Computed values

We ran HSE06 hybrid DFT on BaZn2Al (R3m) and found that its calculated bandgap energy is 0.00 eV.

We ran HSE06 hybrid DFT on a (110) surface slab of CoPt₅ intermetallic (~8 Å slab cut parallel to {100} of the cubic parent structure, with Fe occupying the outermost Co sites) and found that its calculated bandgap energy is 0.00 eV.